Computed values

Q: What does r²SCAN give for Be1 F4 Na2 (P2₁/c, #14)?
A: The calculated band gap is 7.80 eV.

Task: estimate the r2SCAN+rVV10 result for Ag1 Cd1 Cu1 Si1 Te4 (I4̄, #82).
Answer: volume 29.2 Å³/atom

Task: estimate the GGA-PBEsol result for O4 Pb1 Zr1 (I4₁/a, #88).
Answer: net magnetic moment 0.00 μB/atom

Task: estimate the r²SCAN result for the Co8 Fe3 Ga4 Hf1(0001) surface (R3̄m, #166).
Answer: surface energy 2.17 J/m2